Pt2ThLu (space group P21/m) by r2SCAN => enthalpy of formation -1.37 eV per atom
BaLiSi2BO7 (space group C2) by r2SCAN => enthalpy of formation -2.97 eV per atom
CaCO3 (space group P213) by PBE => enthalpy of formation -2.22 eV per atom; vs observed: CaCO3 (marble (calcite), R-3c): formation enthalpy = -1207 kJ/mol (298 K)
chalcopyrite BeSiAs2 (space group I-42d) by r2SCANh => enthalpy of formation -0.31 eV per atom
Os2PdO6 (space group P42/mnm) by PBEsol => enthalpy of formation -0.92 eV per atom
NaOH·2H2O (space group Cm) by r2SCAN+rVV10 => enthalpy of formation -1.20 eV per atom
PaO2F (space group Pnma) by r2SCAN => enthalpy of formation -3.88 eV per atom
Hf3Co3SbTe3 (space group R3m) by r2SCAN+rVV10 => enthalpy of formation -0.65 eV per atom
MgSr2N2 (space group I4/mmm) by r2SCAN => enthalpy of formation -0.64 eV per atom
Ta2ThMnO6 (space group Imm2) by r2SCAN+U => enthalpy of formation -2.98 eV per atom
Ir3Pa3Sb4 (space group I-43d) by r2SCAN+rVV10 => enthalpy of formation -0.89 eV per atom
Mg3Sc (space group Fm-3m) by r2SCAN => enthalpy of formation -0.03 eV per atom
thallium sesquichloride (space group R-3) by r2SCAN+rVV10 => enthalpy of formation -1.11 eV per atom
AlPt2Br7 (space group P-1) by r2SCAN+D4 => enthalpy of formation -0.63 eV per atom
Hf9Ta3Re2 (space group P63/mmc) by PBEsol => enthalpy of formation -0.08 eV per atom
Co2VTaAs2 (space group Pmn21) by r2SCAN => enthalpy of formation -0.39 eV per atom
CrLa2O4 (space group I4/m) by r2SCAN+U => enthalpy of formation -3.16 eV per atom
Ti3Cr3O8 (space group R-3m) by r2SCAN => enthalpy of formation -2.58 eV per atom
MgNa3HP2O8 (space group P-1) by HSE06 => enthalpy of formation -2.33 eV per atom
HgTh3N (space group Pm-3m) by r2SCAN => enthalpy of formation -0.75 eV per atom
EuLi4Te3 (space group R-3m) by PBE => enthalpy of formation -1.21 eV per atom
MgNiH3 (space group Pm-3m) by r2SCAN => enthalpy of formation -0.19 eV per atom
CoBaOS (space group Cmcm) by r2SCAN+rVV10 => enthalpy of formation -1.85 eV per atom
Sn2MgDy2 (space group P4/mbm) by PBE => enthalpy of formation -0.62 eV per atom